Simulation summary

MgNiPdAl in I4/mmm, #139 by LAK (remark: doubtful: it includes the strain energy of another functional's geometry) → ΔE_mix vs. P4/mmm MgNi2Al and P4/mmm MgPd2Al 30.83 meV atom⁻¹